Simulation summary

the first intermediate in the aqueous cleavage of the Si-C bond of SiF3-CH2OH (a cluster model of a low-k film, as made or after a plasma) by HF2⁻, 3 further explicit waters, etchant at 1 mol/L, associative path; at this point: adduct by B3LYP-D4/C-PCM -> Si–C distance to the leaving group 1.887 Å
transition state of the gas-phase reaction Ru(C2H5)Cp(CO)2 + SiCl(OSiH3)3 → Ru(C2H5)Cl(CO)2 + Si(OSiH3)3(cyclo[CHCHCHCHCH]), singlet path; second reactant: a molecular model of a chloride; surface modeled: silica by ωB97X-D3(BJ) -> r(Si–C) for the bond being formed 1.95 Å, Mayer bond order (MBO) of the Si–C bond being formed 0.81
an intermediate of the gas-phase reaction RuCp2 + Si(OH)(OSiH3)3 → RuCp(OH) + Si(OSiH3)3(cyclo[CHCHCHCHCH]), singlet, with both the old and the new bonds; second reactant: a molecular model of a lone silanol; surface modeled: silica by ωB97X-D3(BJ) -> separation of the silicon and carbon atoms between which the reaction forms a bond 1.89 Å, bond order (Mayer) of the Si–C bond formed on going from reactants to products 0.95
gas-phase insertion transition state [Si(CH3)4···SiHCl]‡ leading to CH3SiHClSi(CH3)2CH3, on the singlet potential energy surface by ωB97X-D3(BJ) -> breaking Si–C bond length 2.19 Å, Si-C Mayer bond order (breaking bond) 0.53, d(Si–Si) of the forming bond 2.42 Å, Mayer bond order for the newly forming silicon–silicon bond 0.69, r(Si–C) for the bond being formed 2.17 Å, Mayer bond order (MBO) of the Si–C bond being formed 0.64
the intermediate in the aqueous cleavage of the Si-C bond of Si(OH)3-CH3 (a cluster model of a low-k organosilicate) by water, 6 further explicit waters, in pure water, dissociative path; at this point: with the bond broken and nothing in its place by B3LYP-D4/C-PCM -> Si–C distance to the leaving group 3.171 Å
the first transition state in the aqueous oxidation of the Si-C bond of Si(OSiH3)(OH)2-CH3 (a cluster model of a low-k organosilicate) by peracetic acid, 3 further explicit waters, etchant at 1 mol/L, multistep oxidation; at this point: Si-O forms and 4 H transfers by B3LYP-D4/C-PCM -> Si–C distance to the leaving group 1.853 Å, magnitude of the imaginary frequency ν‡ 100 1/cm, bond-forming Si–O distance 2.337 Å, ∠(incoming group···central atom–leaving group) 87 °